First-principles data

[r2SCAN+SOC] cubic IrRuScZr (space group F4̄3m), Nb(Sc), on 1 of 8 sublattice sites: density of states within about 0.4 eV of the Fermi energy = 0.548 states/eV per atom
[r2SCAN+SOC] hexagonal S₃Sc₂Zr (space group P6₃/mmc), Mo(Zr), on 1 of 6 sublattice sites: density of states within about 0.4 eV of the Fermi energy = 0.473 states/eV per atom
[DFT-r2SCAN] D022 Al₃Ti (space group I4/mmm), Mo(Al) (site 2 of 2), on 1 of 27 sublattice sites: density of states within about 0.4 eV of the Fermi energy = 0.466 states/eV per atom
[DFT (LDA)] hexagonal N₃TiZr₂ (space group P6̄2c): density of states within about 0.4 eV of the Fermi energy = 0.584 states/eV per atom
[DFT-PBEsol] cubic Ni₇Sn (space group Fm3̄m), Mn(Ni) (next to 12 Ni), on 1 of 28 sublattice sites: density of states within about 0.4 eV of the Fermi energy = 1.356 states/eV per atom, spin polarisation of the electronic states near the Fermi level = -24.53 %, max. atomic spin moment ms = 3.112 μ_B
[HISS] Hf3AlN (space group Cmcm), Ru substituting for Hf (15-fold site), 1 in 18: density of states within about 0.4 eV of the Fermi energy = 0.349 states/eV per atom
[HSE12s] tetragonal Ba₂IrO₄ (space group I4/mmm), S(O) (next to 1 Ir), on 1 of 20 sublattice sites: density of states within about 0.4 eV of the Fermi energy = 0.349 states/eV per atom
[DFT-PBEsol] cubic In₃N₄Y (space group Pm3̄m), C(N) (next to 6 In), doped with 25% carbon: density of states within about 0.4 eV of the Fermi energy = 0.390 states/eV per atom